Simulation summary

When Ra2ZnBi2 (Ibam) is calculated with r2SCAN+rVV10, the B$_0$ is 31 GPa, the modulus of elasticity in shear is 16 GPa and the Young's modulus of elasticity is 41 GPa.